DFT results

Formula & Space group & System & Method & Result & experiment \\
\hline
GdIr2Ga2 & I4/mmm, tetragonal & - & DFT (r2SCAN) & density of states within about 0.2 eV of the Fermi level 0.451 states/eV per atom; spin polarisation near the Fermi level -12.57 %; shear modulus (Hill average) 59.81 GPa; Young's modulus (Hill average) 157.8 GPa; elastic constant C11 217.2 GPa; elastic constant C12 107.4 GPa & - \\
CaCu2 & Imma, orthorhombic & - & optB88-vdW & density of states within about 0.2 eV of the Fermi level 0.381 states/eV per atom & - \\
Ti2Ni & I4/mmm, tetragonal & - & hybrid DFT (HSE06) & density of states within about 0.2 eV of the Fermi level 0.517 states/eV per atom; mean Fermi velocity 4.978 10⁵ m/s & - \\
HfTiNS & R3m, rhombohedral & - & HISS & density of states within about 0.2 eV of the Fermi level 0.468 states/eV per atom; mean Fermi velocity 5.241 10⁵ m/s & - \\
AuIn5 & P4/mmm, tetragonal & - & DFT (LDA) & density of states within about 0.2 eV of the Fermi level 0.413 states/eV per atom & - \\
NbIrP & P-62m, hexagonal & keeping the ZrIrP lattice & DFT (LDA) & density of states within about 0.2 eV of the Fermi level 0.674 states/eV per atom & - \\
MgCdInBi & Pmmm, orthorhombic & ε_[001] = -2.4%, uniaxial & DFT (r2SCAN) & density of states within about 0.2 eV of the Fermi level 0.375 states/eV per atom; mean Fermi velocity 10.13 10⁵ m/s & - \\
orthorhombic tungsten monoboride & - & - & DFT (r2SCAN) & density of states within about 0.2 eV of the Fermi level 0.373 states/eV per atom; mean Fermi velocity 7.017 10⁵ m/s; shear modulus (Hill average) 208.3 GPa; Young's modulus (Hill average) 523.9 GPa; Poisson's ratio (Hill average) 0.257; longitudinal speed of sound in a polycrystal 6.397 km/s & Young's modulus 608 GPa (β, orthorhombic Bf CrB-type) \\
vanadium carbide & Cmcm, orthorhombic & - & MGGAC & density of states within about 0.2 eV of the Fermi level 0.447 states/eV per atom; mean Fermi velocity 5.015 10⁵ m/s & - \\
HfMoGe4 & C2/m & on the lattice of NbMoGe4 & DFT-PBEsol & density of states within about 0.2 eV of the Fermi level 0.298 states/eV per atom & - \\
Pb2TiSe2S2 & Fmm2, orthorhombic & keeping the Cd2TiSe2S2 lattice & r²SCAN+rVV10 & density of states within about 0.2 eV of the Fermi level 0.121 states/eV per atom & - \\
vanadium monosulfide & P-6m2, hexagonal & - & TPSS & density of states within about 0.2 eV of the Fermi level 0.773 states/eV per atom; mean Fermi velocity 3.438 10⁵ m/s & - \\
CaPtSn & P4/nmm, tetragonal & - & DFT (LDA) & density of states within about 0.2 eV of the Fermi level 0.571 states/eV per atom & - \\
HfAuZn & P-6m2, hexagonal & - & WC+SOC & density of states within about 0.2 eV of the Fermi level 0.544 states/eV per atom; mean Fermi velocity 5.544 10⁵ m/s & - \\
GaAlPN & Pmm2, orthorhombic & - & DFT (r2SCAN) & density of states within about 0.2 eV of the Fermi level 0.034 states/eV per atom & - \\
SrMgZnGa2 & I-4m2 & at 3 GPa & r²SCAN+D3(BJ) & density of states within about 0.2 eV of the Fermi level 0.373 states/eV per atom & - \\